DFT results

Within GGA-PBE, Ag1 Al3 [#12] (started as P-1) is found to have a minimum nearest-neighbour distance for Ag of 2.856 Å.